DFT results

rutile NbO2 (P4_2/mnm)
functional: MACE-MPA-0 (machine-learned potential)
bulk elastic modulus: 230 GPa
experimental value: NbO2 (tetragonal, I41/a): bulk modulus 234.55 GPa (298 K, isothermal, Hill average from single-crystal constants, ultrasonic pulse)